DFT results

Compound	Space group	Case	Functional	Result
Ga6Zr5Sc5	Amm2	(111) surface	r2SCAN	surface energy 1.69 J/m2
LiBa2In3	Cm	-	r2SCAN+rVV10	elongation of the equilibrium shape 1.16; flatness of the equilibrium shape 1.11; share of the equilibrium shape on its main form of face 28 %; mean surface energy of the equilibrium shape 0.61 J/m²; formation energy of a 5 nm particle -0.365 eV per atom; sphericity of the equilibrium shape 0.91
SnCdSbP	Cc	(010) surface	r2SCAN+rVV10	semilocal ionisation energy 4.91 eV; semilocal electron affinity 4.42 eV
ZrPb2S4	Pbam	-	HSE06	calculated band gap 1.55 eV
Ga3ZnNd	I-4m2	-	r2SCAN	density 7.27 g/cm³; energy above competing phases 9 meV/atom; states at Fermi level 0.25 per eV per atom
Zr3Cu4Ge6	I4/mmm	-	revTPSS	density 7.85 g/cm³; states at Fermi level 0.23 per eV per atom
Mg2C3	Pnnm	interstitial O	the study of a defect (r2SCAN, against HSE06's band edges)	defect's formation energy in mid-gap, under the growth that favours it 4.26 eV; interstitial's formation energy in mid-gap, from its element -1.68 eV
MoCrSr2O6	C2/m	-	r2SCAN+U	formation energy -2.73 eV/atom
RhThSb	F-43m	(100) surface	r2SCAN	surface energy 1.10 J/m2
CsSCN	Pnma	-	HSE06	calculated band gap 5.52 eV
Zr2V3Ru	P63/mmc	(21-30) surface	r2SCAN	work function 3.72 eV
MgCdZn2Te4	I-42m	-	r2SCAN+rVV10	elongation of the equilibrium shape 1; flatness of the equilibrium shape 1.025; share of the equilibrium shape on its main form of face 63 %; mean surface energy of the equilibrium shape 0.42 J/m²; formation energy of a 5 nm particle -0.531 eV per atom; sphericity of the equilibrium shape 0.91
ZrCaSi2O7	C2	-	PBEsol	calculated least direct gap 4.85 eV
Au3RbSe2	P-3m1	(0001) surface	r2SCAN+rVV10	surface energy 0.27 J/m2
SnCdCuAgTe4	I-4	start: HSE06	GW (G₀W₀@HSE06)	calculated band gap 0.68 eV
Nb5ZrBa3O12	P4/nmm	-	r2SCAN	density 6.69 g/cm³; energy above competing phases 4 meV/atom; cohesive energy 6.72 eV/atom; states at Fermi level 0.12 per eV per atom